First-principles data

Mo3TaSe6Te2 (Cm, no. 8), neutral Se monovacancy (V_Se) (site 3 of 6), 24-atom simulation cell by DFT-r2SCAN (remark: doubtful: the average over energy may be far from the value at the Fermi level itself, and can even change the other way) → DOS near EF (about ±0.4 eV) 0.215 states/eV per atom
RuSr2LiO6 (Fm-3m, no. 225) by DFT-PBEsol → DOS near EF (about ±0.4 eV) 0.470 states/eV per atom